First-principles data

compound & symmetry & system & theory & remark & result \\
\hline
GaAlSe3 (gallium aluminum selenide) & Cmc21, No. 36 & ultrathin sheet, number of layers: 1 & DFT-LDA & - & electron affinity (EA) 4.3 eV \\
ZrS2 (zirconium disulphide) & P21/m, No. 11 & (100) face, 4.8 Å thin film & r²SCAN & - & surface energy σ 0.2 J m⁻² \\
pyrite-type iron ditelluride & - & (001) face, 9.3 Å thin film & r2SCAN+rVV10 & - & surface energy σ 1.0 J m⁻² \\
HfZr3NbN5 (hafnium zirconium niobium nitride) & Imm2, No. 44 & (010) face, 6.8 Å thin film & r²SCAN & - & surface energy σ 1.6 J m⁻² \\
Pt-Ag-Cu compound Pt3AgCu8 & Pmmm, No. 47 & Au_Cu defect (site 4 of 5), 1-in-32 replacement & r²SCAN & - & density of states N(E) averaged over approximately EF ± 0.4 eV 0.416 states/eV per atom \\
Sr2PbSnO6 & P21/c & Sb substituting for Pb, 1 in 4 & r²SCAN & - & computed widest DOS gap near the Fermi level EF 1.524 eV; computed energy gap between occupied and unoccupied states 0.000 eV \\
NaSr3Sb2H & Immm, No. 71 & (100) face, 9.4 Å thin film & GGA-PBEsol & - & surface energy σ 0.8 J m⁻² \\
BaMnWO6 (barium manganese tungsten oxide) & P312, No. 149 & (11-20) face, 5.1 Å thin film & HSE & - & magnetic moment 0.3 μ_B/atom \\
ordered Ge0.125Si0.875 & R3m, No. 160 & Al_Si defect (site 12 of 14), 1-in-42 replacement & HSE & doubtful & substitution energy 1.0 eV \\
Co-Cu compound Co5Cu2 & P3m1, No. 156 & Pt_Co defect (site 10 of 10), doped with 10% platinum & r²SCAN & - & density of states N(E) averaged over approximately EF ± 0.4 eV 0.652 states/eV per atom; spin polarization ratio near the Fermi energy -57.87 %; net spin magnetic moment per cell 15.74 μ_B; largest single-site spin moment (m_max) 1.837 μ_B \\
Sc4CuC2Sb & P-6m2, No. 187 & - & GGA-PBEsol & - & density of states N(E) averaged over approximately EF ± 0.4 eV 0.480 states/eV per atom \\
Ca-Pd-Zn compound CaPd2Zn2 & I4/mmm, No. 139 & B_i^× defect, periodic cell with 30 atoms & GGA-PBEsol & - & density of states N(E) averaged over approximately EF ± 0.4 eV 0.365 states/eV per atom \\
Ca-Cu compound Ca4Cu & Pm-3m, No. 221 & V_Ca^× defect (12-fold site), supercell size: 40 atoms, chemical potential limit: Cu-rich & SevenNet-l3i5 (machine-learned potential) & - & defect formation enthalpy ΔHf 0.5 eV \\
Au-Ga-Al compound Au3GaAl2 & P21/m, No. 11 & Al_Ga^× defect, periodic cell with 24 atoms & DFT-LDA & - & density of states N(E) averaged over approximately EF ± 0.4 eV 0.269 states/eV per atom \\
AsNbO4 & Pc & neutral O vacancy (site 2 of 4), 24-atom cell, from the pure elements & MS-PBEl & doubtful: it includes the strain energy of another functional's geometry & defect formation enthalpy ΔHf 4.2 eV \\
dolomite-type BaB2SnO6 & - & Nb_Sn defect, 1-in-4 replacement & revTPSS & doubtful: it includes the strain energy of another functional's geometry & substitution energy -1.9 eV \\
La-Ir-Ga compound La5IrGa2 & Pbam, No. 55 & V_La^× defect (next to 2 Ir), periodic cell with 32 atoms & HSE & - & density of states N(E) averaged over approximately EF ± 0.4 eV 0.754 states/eV per atom \\
YSc2In3N6 & P4/mmm & neutral In vacancy (site 2 of 2), 48-atom cell, from the pure elements & GGA-PBEsol & doubtful & defect formation enthalpy ΔHf 4.3 eV \\
Mn5Si3-type Y5Si3 & - & Zr_Y defect (8-fold site), 1-in-20 replacement & PET-OMAD-S (machine-learned potential) & - & substitution energy 0.1 eV \\
Y2ScRh3 & P4/mmm & (110) surface, 9.3 Å film & r²SCAN & - & surface energy σ 1.4 J m⁻² \\
Ba-Pt-Al compound BaPt4Al4 & I4/m, No. 87 & (101) face, 8.2 Å thin film & BEEF-vdW & - & vacuum work function 4.1 eV \\
Ca5Zn4Ge & P4/mmm & - & PET-OMat-S (machine-learned potential) & without LO-TO splitting & highest phonon wavenumber at q = 0 (without LO–TO splitting) 169 cm⁻¹ \\
Nb-Pt-Ga compound Nb6PtGa & I4/mmm, No. 139 & - & PET-MAD-S 1.6 (machine-learned potential) & without LO-TO splitting & highest phonon wavenumber at q = 0 (without LO–TO splitting) 261 cm⁻¹ \\
Pt2AuAg8 & C2/m & (100) surface, 14.0 Å film & r²SCAN & doubtful & density of states N(E) averaged over approximately EF ± 0.2 eV 0.330 states/eV per atom \\
chalcopyrite cadmium tin diarsenide & - & Au_Sn defect, 1-in-8 replacement & HSE & - & computed energy gap between occupied and unoccupied states 0.000 eV \\
Ti-Mo-Co compound Ti4MoCo3 & P4/mmm, No. 123 & - & GGA-PBEsol & - & bulk modulus B0 190 GPa \\
Ti5Nb3CN7 & Cm, No. 8 & Mo_Nb defect (site 2 of 2), 1-in-6 replacement & r2SCAN+SOC & - & density of states N(E) averaged over approximately EF ± 0.4 eV 0.391 states/eV per atom \\
Nb-Ru-Pt compound Nb5Ru6Pt & Immm, No. 71 & - & r2SCAN+SOC & doubtful: it includes the strain energy of another functional's geometry & heat of formation -0.3 eV per atom \\
ZrSnS3Se & Imm2 & Pb substituting for Sn, 1 in 4 & DFT-LDA & doubtful: it includes the strain energy of another functional's geometry & substitution energy 1.0 eV \\
InAl4AsSb4 & R3m, No. 160 & (11-20) face, 4.3 Å thin film & r²SCAN & - & surface energy σ 0.5 J m⁻² \\
Rh3NiGa2 & P4/mmm & - & GGA-PBEsol & - & lowest optical phonon frequency at Γ (imaginary shown as negative) 93.62 cm⁻¹ \\
MgHfPtZn & F-43m & neutral Hf-on-Mg antisite, 32-atom cell, from the pure elements & HSE & doubtful: it includes the strain energy of another functional's geometry & defect formation enthalpy ΔHf 0.2 eV \\